crystal, space group, case, method, remark, result
reaction Ru(dmbd)(CO)3* → Ru(CH3C(CH2)C(CH2)CH2)(CO)3* + H* on Ru(10-15), -, "dmbd: 2,3-dimethylbutadiene", rev-vdW-DF2, "this method missed its lab check; it probably has a faster way to split; only an estimate, as no saddle converged", energy barrier for the surface reaction from the adsorbed initial state 0.52 eV; energy of the activated complex relative to the reactant in the gas phase -3.58 eV
Ru_5 cluster on 1L-MoS2, -, "most favorable adsorption geometry found, cluster unreacted with the surface", r2SCAN+rVV10, this method missed its lab check, "island binding energy per atom with respect to well-separated adatoms (> 0 if bound) 1.18 eV; energy required to detach a single atom from the cluster onto the bare surface as an isolated adatom 1.50 eV; excess energy per atom relative to the bulk metal 2.65 eV; per-atom atomization energy of the supported cluster, to free atoms and the bare surface 4.02 eV"
gaseous Sn(OtBu)3, -, name: tris(tert-butoxo)tin, binary-encounter-Bethe (BEB) theory on Hartree-Fock orbitals with an ωB97M-V threshold, not checked against measurements, maximum total EI cross section 38.5 Å²; position of the maximum in the electron ionisation cross-section 79 eV
amorphous In-Ga oxide (In:Ga = 1:1), -, "In atom (with a share of the trapped electrons; neighbours O at 2.06, 2.12, 2.12 and 2.42 Å; nearest metal In at 3.03 Å; 1.76 Å from the defect) at an O vacancy (charge 0; the missing O was bonded to 3 In; nearest metals In at 1.8 Å, In at 2.0 Å, In at 2.0 Å, Ga at 3.2 Å and In at 3.6 Å)", HSE06 on r2SCAN geometries, "such values missed their lab check, which had only other elements; a learned potential made the glass", ¹¹⁵In nuclear quadrupole coupling constant (C_Q) 293 MHz; EFG asymmetry parameter η 0.37
Fe, Im-3m, "interstitial H, ferromagnetic, most stable site, H next to 4 Fe", RPBE, -, "lowest of the three local vibrational mode energies of H (host atoms fixed) 115 meV; H vibrational energy ħω (middle of three modes, frozen host lattice) 172 meV; vibrational quantum hν of H in a rigid host (stiffest of three modes) 172 meV"
amorphous-phase Ga2O3, -, "O atom (bonded to 3 Ga; 2.91 Å from the defect) at an O vacancy (charge +2; the missing O was bonded to 3 Ga; nearest metals Ga at 1.7 Å, Ga at 2.0 Å, Ga at 2.0 Å, Ga at 3.0 Å and Ga at 3.5 Å)", DFT (r2SCAN), "not checked against measurements; a learned potential made the glass; includes a lasting rearrangement of the glass; without the cell's charged background, about 0.2 eV higher per unit of positive charge; with the core hole its sign may differ", O 1s BE shift (initial state only) vs. mean O BE of the defect-free film 0.20 eV; initial-state O 1s core-level binding energy shift relative to the same atom in the defect-free structure 0.15 eV
gaseous In(C5Me5)Me2, -, name: dimethyl(pentamethylcyclopentadienyl)indium, B2GP-PLYP-D3(BJ)//ωB97X-D3(BJ), not checked against measurements, vertical ionisation energy (VIE) 7.03 eV; adiabatic ionization energy (AIE) 6.57 eV; adiabatic electron affinity (anion optimises to a rearranged structure) 0.46 eV; anion VDE (rearranged anion structure) 1.30 eV
free-standing (101) slab of tetragonal (P42/nmc) Hf0.5Zr0.5O2 with 5 cation layers, -, "hkl for a 3.6 × 3.6 × 5.2 Å cell, Hf/Zr planes alternating, 4 × (O → NH) per face per 45 Å²", r2SCAN+rVV10, not checked against measurements; sensitive to the arrangement of H; the k-mesh can miss a band edge, ionization energy (IE) on the side with the higher vacuum energy 4.90 eV; IE (lower-E_vac face) 4.83 eV; electron affinity of the surface with the higher vacuum level 1.30 eV; electron affinity relative to the lower of the film's two vacuum levels 1.23 eV; calculated band gap E_g (counting any surface states) 3.60 eV
diamond cubic Si, Fd-3m, "aluminum at a substitutional site neighboring an interstitial chromium atom, charge 0, spin 5/2, about C3v symmetry, nucleus: Si with 4 Si at 2.32 to 2.36 Å, 4.83 Å from the atom with the most spin, mean of 3 alike", hybrid DFT (HSE06), the isotropic part lacks core polarization, weakest principal silicon-29 hyperfine coupling -4.88 MHz; ²⁹Si hyperfine parameter A_2 (principal values ordered by magnitude) -4.90 MHz; ²⁹Si HF tensor principal value A_ii (largest in magnitude) -5.75 MHz
NTi, Fm-3m, "interstitial argon atom, energetically most favorable site, chemical potential taken from gaseous Ar", RPBE on rescaled r2SCAN geometries, "not checked against measurements; the small cell strains the interstitial, raising its energy", solution energy without ZPE correction 14.23 eV; solution energy including r2SCAN zero-point energy 14.29 eV
"Y,Ta-codoped polar orthorhombic Hf0.5Zr0.5O2 (Pca2₁) with 3.12% Y and 3.12% Ta on the cation sites", -, "zero external stress, single Hf15Zr15YTaO64 SQS cell, lowest-lying free (unconstrained) switching path found, 32-f.u. cell", DFT-PBEsol, not checked against measurements, polarization switching barrier 49.3 meV per formula unit
zinc-blende BP, -, "zirconium on the boron site, using elemental reference phases for the atomic chemical potentials", hybrid DFT (HSE06), a hybrid suits this metal reservoir poorly; not checked against measurements, "formation energy with the Fermi level at midgap 4.64 eV; preferred defect charge q with the electron chemical potential at mid-gap 1 e; E_f(q = +1, E_F = E_VBM) 3.66 eV; E_f(q = 0, E_F = E_VBM) 5.31 eV"